Cs₃La₂US₆ [C2/m, #12] by r2SCAN+rVV10 → sizes of spin moments (with spin-orbit coupling, U) 2.41 μB